{"formula": "a-As₂Se₃", "case": "one H2 molecule, at one cell's lowest site, centred 2.9 Å from the nearest atom of the undisturbed glass, closest contact H to Se 2.87 Å, at rest", "xc": "r²SCAN+rVV10", "remark": "a learned potential made the glass", "harmonic wavenumber of the guest with the glass held still (highest mode) [cm-1]": 4280, "harmonic wavenumber of the guest with the glass held still (2nd highest mode) [cm-1]": 350, "harmonic wavenumber of the guest with the glass held still (3rd highest mode) [cm-1]": 270, "harmonic wavenumber of the guest with the glass held still (4th highest mode) [cm-1]": 240, "harmonic wavenumber of the guest with the glass held still (5th highest mode) [cm-1]": 210, "harmonic wavenumber of the guest with the glass held still (6th highest mode) [cm-1]": 180}
{"formula": "a-GeS₂", "case": "one HF molecule, at one cell's lowest site, centred 3.04 Å from the nearest atom of the undisturbed glass, closest contacts H to S 2.14 Å and H to Ge 3.05 Å, at rest", "xc": "r²SCAN+rVV10", "remark": "a learned potential made the glass", "harmonic wavenumber of the guest with the glass held still (highest mode) [cm-1]": 3480, "harmonic wavenumber of the guest with the glass held still (2nd highest mode) [cm-1]": 610, "harmonic wavenumber of the guest with the glass held still (3rd highest mode) [cm-1]": 530, "harmonic wavenumber of the guest with the glass held still (4th highest mode) [cm-1]": 150, "harmonic wavenumber of the guest with the glass held still (5th highest mode) [cm-1]": 80, "harmonic wavenumber of the guest with the glass held still (6th highest mode) [cm-1]": 30}
{"formula": "amorphous Si₅₂N₅₆H₁₆ (a model of Si-rich SiN:H at 13 at.% H concentration)", "case": "one N2 molecule, at one cell's lowest site, centred 2.39 Å from the nearest atom of the undisturbed glass, closest contact N to H 2.32 Å, at rest", "xc": "r²SCAN+rVV10", "remark": "the glass is a bond-switching model; for the intact gas, which may also react with the glass", "harmonic wavenumber of the guest with the glass held still (highest mode) [cm-1]": 2450, "harmonic wavenumber of the guest with the glass held still (2nd highest mode) [cm-1]": 220, "harmonic wavenumber of the guest with the glass held still (3rd highest mode) [cm-1]": 180, "harmonic wavenumber of the guest with the glass held still (4th highest mode) [cm-1]": 130, "harmonic wavenumber of the guest with the glass held still (5th highest mode) [cm-1]": 120, "harmonic wavenumber of the guest with the glass held still (6th highest mode) [cm-1]": 70}
{"formula": "amorphous TiSi2O6", "case": "one CH4 molecule, at one cell's lowest site, centred 3.24 Å from the nearest atom of the undisturbed glass, closest contact H to O 2.45 Å, at rest", "xc": "r²SCAN+rVV10", "remark": "a learned potential made the glass", "harmonic wavenumber of the guest with the glass held still (highest mode) [cm-1]": 3150, "harmonic wavenumber of the guest with the glass held still (2nd highest mode) [cm-1]": 3140, "harmonic wavenumber of the guest with the glass held still (3rd highest mode) [cm-1]": 3120, "harmonic wavenumber of the guest with the glass held still (4th highest mode) [cm-1]": 3010, "harmonic wavenumber of the guest with the glass held still (5th highest mode) [cm-1]": 1550, "harmonic wavenumber of the guest with the glass held still (6th highest mode) [cm-1]": 1540}